{"compound": "Pb2TiTaO6", "space_group": "P4/mmm", "method": "DFT-PBE", "theoretical band gap [eV]": 0.00}
{"compound": "Se8SiTi3", "space_group": "C2/m", "system": "ε_biax = -0.8% in the (100) plane", "method": "DFT-PBEsol", "volume [Å³ per atom]": 20.4}
{"compound": "matlockite-type BaClF", "space_group": "P4/nmm", "system": "ε_biax = +2.4% in the (001) plane", "method": "HSE06@PBE", "theoretical band gap [eV]": 6.97}
{"compound": "NiRu", "space_group": "P4/mmm", "method": "DFT (LDA)", "lowest optical phonon at the zone centre (negative if imaginary) [cm⁻¹]": 183.4}